DFT results

## Ca8As5H (I-4)
r2SCAN with spin–orbit coupling results
VB spin splitting: 0.00 meV
conduction-band spin splitting Δ_c: 0.00 meV

## δ-Y2Si2O7 (Pnma, No. 62)
r2SCAN with spin–orbit coupling results
VB spin splitting: 0.00 meV
VB spin-splitting coefficient α: 0.00 eV Å
conduction-band spin splitting Δ_c: 0.00 meV
coefficient α of the linear-in-k spin splitting in the conduction band: 0.00 eV Å

## K2CdBr3Cl (Immm)
r2SCAN with spin–orbit coupling results
VB spin splitting: 0.00 meV
VB spin-splitting coefficient α: 0.00 eV Å
conduction-band spin splitting Δ_c: 0.00 meV
coefficient α of the linear-in-k spin splitting in the conduction band: 0.00 eV Å

## C16H14N4S2 (Pc, No. 7)
r2SCAN with spin–orbit coupling results
VB spin splitting: 0.00 meV
conduction-band spin splitting Δ_c: 0.00 meV

## K2Mg3Cl8 (C2/m)
r2SCAN with spin–orbit coupling results
VB spin splitting: 0.00 meV
VB spin-splitting coefficient α: 0.00 eV Å
conduction-band spin splitting Δ_c: 0.00 meV
coefficient α of the linear-in-k spin splitting in the conduction band: 0.00 eV Å

## Cu2C3N3H5I2 (P-1, No. 2)
r2SCAN with spin–orbit coupling results
VB spin splitting: 0.00 meV
VB spin-splitting coefficient α: 0.00 eV Å
conduction-band spin splitting Δ_c: 0.00 meV
coefficient α of the linear-in-k spin splitting in the conduction band: 0.00 eV Å

## Ba4SrO5 (I4/m)
r2SCAN with spin–orbit coupling results
VB spin splitting: 0.00 meV
VB spin-splitting coefficient α: 0.00 eV Å
conduction-band spin splitting Δ_c: 0.00 meV
coefficient α of the linear-in-k spin splitting in the conduction band: 0.00 eV Å

## HfAg2TeO6 (Fm-3m, No. 225)
r2SCAN with spin–orbit coupling results
VB spin splitting: 0.00 meV
VB spin-splitting coefficient α: 0.00 eV Å
conduction-band spin splitting Δ_c: 0.00 meV
coefficient α of the linear-in-k spin splitting in the conduction band: 0.00 eV Å